DFT results

formula; system; theory; remark; transition level above valence band of Ge (+1/0) [eV]; transition level above valence band of Ge (0/-1) [eV]; transition level above valence band of Ge (-1/-2) [eV]
near-interface O vacancy in GeO2/Ge(111); interface 1, depth 0.6 Å into a-GeO2, 2 germanium neighbors; TASK; "one site in one model; one charge is only metastable; the same calculation in HSE06 missed its lab check"; -1.58; 0.99; 1.06